DFT results

Within HSE06 hybrid DFT, the (100) face of Mo8NbTa2 (C2/m, #12) (film thickness 7.8 Å) (remark: doubtful: it includes the strain energy of another functional's geometry) is found to have a γ_surf of 3.6 J m-2.
The (110) face of Ba2SeTe (P4/mmm, #123) (film thickness 16.9 Å) was studied in DFT (PBEsol), where its γ_surf equals 0.3 J m-2.
Within DFT-LDA, the (110) face of MnTa2W (Fm-3m, #225) (film thickness 11.1 Å) (remark: doubtful: it includes the strain energy of another functional's geometry) is found to have a γ_surf of 3.5 J m-2.
Within r2SCAN+rVV10, the (11-20) face of AtCoO6Pb (P312, #149) (film thickness 7.8 Å) (remark: doubtful: it includes the strain energy of another functional's geometry) is found to have a γ_surf of 0.9 J m-2.